{"formula": "monoclinic Sc2Te3", "sg": "No. 11", "xc": "r2SCAN", "electron band mass [m₀]": 0.64}